According to hybrid DFT (HSE06), LaNiAs [P-6m2] has a computed band gap Eg of 0.00 eV.
According to DFT (r2SCAN), FeCr2SeS3 [#44] has an effective mass of electrons of 3.60 m0.
At the r²SCAN+rVV10 level, NbNi2Te2Se [P21/m] shows an elastic constant C44 of 37.0 GPa, an elastic constant C55 of 24.4 GPa, an elastic constant C66 of 15.8 GPa, an elastic constant C15 of 7.8 GPa, an elastic constant C25 of 6.6 GPa and an elastic constant C35 of 27.5 GPa.
At the r²SCAN+rVV10 level, C15H11BrO2S [#2] shows a bulk modulus of 12 GPa.
At the DFT (r2SCAN) level, Hf4Pd15Au [P4/mmm] shows a CIE 1976 lightness of 82, an a* coordinate in CIELAB color space of -4, a CIELAB b* of -2 and a chroma in the CIE L*a*b* colour space of 4.
At the r²SCAN+rVV10 level, La6PtS5 [#12] shows an elastic constant C46 of 15.8 GPa.
At the DFT (r2SCAN) level, LiAgPu2Se4 [P2/m] shows a barycentre of the filled part of the Se 4p band referenced to the valence band edge Ev of -2.95 eV.
According to DFT (r2SCAN), Sr2Ag12Zn5 [#166] has an elastic constant C11 of 103 GPa, an elastic constant C12 of 69.2 GPa, an elastic constant C13 of 58.8 GPa, an elastic constant C33 of 129 GPa, an elastic constant C44 of 24.3 GPa and an elastic constant C14 of -1.2 GPa.
According to DFT (r2SCAN), Zr2PdZn6 [#164] has a D(EF) of 0.50 per eV per atom.
According to r²SCAN+rVV10 shifted to the HSE06 gap, C20H12Ag2O4 [#15] has a refractive index at 589 nm in a direction 21° from the a axis of 1.70, a b-axis refractive index at 589 nm of 2.02 and a principal index of refraction at λ = 589 nm with vibration direction 45° from c of 2.10.
According to DFT (r2SCAN), PbNpIrO6 [P-31c] has an effective mass of electrons of 4.70 m0.
At the hybrid DFT (HSE06) level, ordered Cs1.5Rb0.5NpSe3 [#12] shows a computed direct gap Eg^dir of 1.75 eV.
According to DFT (r2SCAN), Ca3Pd2Ga3Ge [P-62m] has an ωp of 3.76 eV, a root-mean-square Fermi velocity of 5.90 ×10⁵ m/s, a resistivity–mean free path product (ρλ) of 22.1 ×10⁻¹⁶ Ω m², a smallest principal plasma frequency of 3.73 eV, a largest principal value of ωp of 3.84 eV and a best-axis ρλ of 21.7 ×10⁻¹⁶ Ω m².
According to DFT (r2SCAN), CoNi5 [#187] has an ε′(633 nm) of -14 and an absorptive part ε2 of the complex permittivity for 633 nm light of 24.
According to r²SCAN+rVV10, Rb4U3Se10 [I4/mmm] has a ⟨V_Bader⟩(Rb) of 29.9 Å^3, a ⟨V_Bader⟩(U) of 19.3 Å^3 and a ⟨V_Bader⟩(Se) of 38.6 Å^3.
At the r²SCAN+rVV10 level, TlAlThS4 [#11] shows a Vzz(Th) of 32.6 ×10²¹ V/m², an asymmetry parameter of the electric field gradient at Th of 0.65, an absolute value of the nuclear quadrupole coupling constant of thorium of 2454 MHz and a highest NQR transition frequency for Th of 688 MHz.
At the DFT (r2SCAN) level, CaRu2Zn2C [P4/mmm] shows an ωp of 3.23 eV, a root-mean-square Fermi velocity of 3.58 ×10⁵ m/s, a resistivity–mean free path product (ρλ) of 19.6 ×10⁻¹⁶ Ω m², a smallest principal plasma frequency of 2.97 eV, a largest principal value of ωp of 3.71 eV and a best-axis ρλ of 18.6 ×10⁻¹⁶ Ω m².
At the r²SCAN+U level, Li4FeSi2O7 [#9] shows a mean local plus induced spin moment per Fe atom of 4 μ_B.
According to r²SCAN+rVV10, BaPd2Sb [#59] has a Vzz(Ba) of -10.7 ×10²¹ V/m², an asymmetry parameter of the electric field gradient at Ba of 0.53, an absolute value of the nuclear quadrupole coupling constant of barium of 61.0 MHz, a highest NQR transition frequency for Ba of 31.9 MHz, a Vzz(Pd) of 12.7 ×10²¹ V/m² and an asymmetry parameter of the electric field gradient at Pd of 0.15.
At the DFT (r2SCAN) level, Mg3In4Ga [I4/mmm] shows a ⟨V_Bader⟩(Mg) of 8.2 Å^3, a ⟨V_Bader⟩(In) of 32.7 Å^3 and a ⟨V_Bader⟩(Ga) of 24.7 Å^3.
At the r²SCAN+rVV10 level, Fr2NaAsBr6 [#225] shows an energy separation between the two highest valence bands of 0.20 eV.
According to DFT (r2SCAN), Ca8Pd2Sb [#12] has an ωp of 2.22 eV, a root-mean-square Fermi velocity of 3.28 ×10⁵ m/s, a resistivity–mean free path product (ρλ) of 35.3 ×10⁻¹⁶ Ω m², a smallest principal plasma frequency of 2.14 eV, a largest principal value of ωp of 2.34 eV and a best-axis ρλ of 32.1 ×10⁻¹⁶ Ω m².
At the r²SCAN+rVV10 level, NpOBr [#129] shows an effective mass of conduction electrons within the a–b plane of 3.6 m0 and an electron effective mass along the c axis of 25 m0.
At the DFT (r2SCAN) level, MgCu4Sn-type PrMgNi4 shows a reflectance (λ = 450 nm) of 47 %, a reflectance (λ = 550 nm) of 55 %, a reflectance (λ = 633 nm) of 65 % and a reflectance (λ = 650 nm) of 66 %.